## Sc4TaN5 (I4/m)
r2SCAN results
intrinsic resistivity at 300 K: 22.6 μΩ-cm